Simulation summary

According to TASK, one C atom replacing O in the vicinity of the bixbyite-type In2O3(001)/amorphous Al2O3 interface (at a depth of 6.2 Å from interface 1 in bixbyite In2O3) (remark: one site in one model; a metastable level in HSE06; includes a wider rearrangement of the stack; the same calculation in HSE06 missed its lab check) has a (+3/+2) charge-transition level measured from the valence-band top of bixbyite In2O3 of 1.61 eV.